Simulation summary

H/Si(111) at 1 ML on top Si sites with 7.8 H atoms per nm² swapped for Cl, one impact of a neutral 50 eV Ar atom, normal incidence, impact parameter 1.72 Å to Cl (2.1 Å above the top) and 1.72 Å to Si (at the top), slab at 0 K, at the instant of peak force on the projectile by r2SCAN molecular dynamics (remark: one trajectory, not a mean) => force on the incident particle 44.8 eV/Å, projectile–Si nearest-neighbor distance 1.49 Å, instantaneous projectile kinetic energy 13.56 eV